At the r²SCAN+rVV10 level, Al<sub>2</sub>SiS (No. 122) shows a net magnetic moment μ of 0.00 μ_B/atom.
According to r²SCAN, AcPd<sub>2</sub>B (No. 180) has a calculated energy gap of 0.00 eV.
According to G0W0@r²SCAN, InAlO<sub>3</sub> (No. 194) (gap: G0W0, wavelength: 589, thickness: 500) has a calculated G₀W₀ quasiparticle gap to which the spectrum is aligned of 4.83 eV.
According to r²SCAN, a (10-17) slab of Ti<sub>5</sub>TaOs<sub>4</sub> (No. 166) has a work function φ of 4.07 eV.
At the r²SCAN level, YMn2GeSi (I4mm) shows a largest local moment of 3.36 μB, a μ<sub>0M</sub> of 0.00 T, a magnitude of the spin polarisation P at the Fermi energy of 0.00 % and an energy by which FM order is favored over the best competing order of -44 meV per magnetic atom.
In the lab, GeS2 (phase not stated) shows a cohesive energy of 3.63 eV per atom (heats of formation). According to AFQMC on cohesion (with the RPA's size correction), CdI2-type germanium disulfide has an E<sub>coh</sub> (AFQMC) of 3.617 eV/atom and a relative correlation contribution to the cohesive energy of 57 %.
According to r²SCAN, SrMn<sub>2</sub>As<sub>2</sub> (No. 139) has a ΔH<sub>f</sub> of -0.92 eV/atom.
At the r²SCAN level, NaNbO3 (R3c) shows a shear modulus G of 53 GPa and a Young's modulus of 138 GPa.
According to AFQMC on cohesion (against r²SCAN), rubidium hydroxide (No. 36) has a change in cohesive energy on going from DFT to auxiliary-field QMC of 0.04 eV/atom.
At the r²SCAN level, a (01-18) slab of SrNi<sub>4</sub>O<sub>8</sub> (No. 166) shows a surface energy σ of 0.87 J/m2.
According to r²SCAN, Fe<sub>13</sub>Ga<sub>3</sub> (No. 38) has an incompressibility of 155 GPa.
At the r²SCAN level, a (100) slab of Sc<sub>5</sub>Se<sub>2</sub> (No. 15) shows a work function φ of 3.21 eV.